With r2SCAN on r2SCAN+rVV10 geometries, we obtain for a surface Si atom (bonded to H and 3 N; 0.1 Å below the surface's top heavy atom; one of 9 alike) of β-Si3N4(0001) with 6.0 Si-H and 6.0 NH per nm² a Q$_{Bader}$ of Si (ground state) of 2.99 e and a q$_{Bader}$(Si) with the core hole (hole charge included) of 2.79 e. With LDA, we obtain for (Zn, Ta)-codoped AlN in the rocksalt structure (33.3% and 16.7% of cation sites, respectively) (unstressed, disorder represented by a single Al$_{24}$Zn$_{16}$Ta$_{8}$N$_{48}$ quasirandom cell) (remark: the same calculation in r2SCAN+rVV10 missed its lab check) an energy relative to the wurtzite phase of 207.4 meV per formula unit.